Calculated properties

r²SCAN+rVV10 run on aluminum silicon oxynitride glass (Al0.51Si0.49O0.928N0.545) (remark: a learned potential made the glass; this method failed its lab check; its conductivities tend to be low) finished: κAF(300 K) = 1.25 W m⁻¹ K⁻¹, thermal diffusivity a (T = 300 K) = 0.572 mm²/s
r²SCAN+rVV10 run on amorphous Sb30Ge7Se56S7 (remark: a learned potential made the glass; this method failed its lab check; its conductivities tend to be low) finished: κAF(300 K) = 0.161 W m⁻¹ K⁻¹, thermal diffusivity a (T = 300 K) = 0.120 mm²/s
r²SCAN+rVV10 run on Zn0.5Ga0.27Si0.17Ge0.06Ox glass (remark: a learned potential made the glass; this method failed its lab check; its conductivities tend to be low) finished: thermal conductivity (Allen-Feldman, 600 K) = 0.785 W m⁻¹ K⁻¹
r²SCAN run on non-crystalline Zr0.51Ca0.28Ti0.16P0.05 (remark: a learned potential made the glass; the alloy has partly unmixed) finished: volumetric mass density = 4.20 g/cm^3